Ta2HgO6 (space group P42/mnm, No. 136) (+3% biaxial strain parallel to (001)) was studied in mBJ, where its computed smallest direct gap equals 3.690 eV.
C14H24Ge2 (space group C2/m, No. 12) was studied in HSE06+D3, where its computed smallest direct gap equals 5.815 eV and its directionally averaged hole effective mass (harmonic mean) equals 2.804 m_e.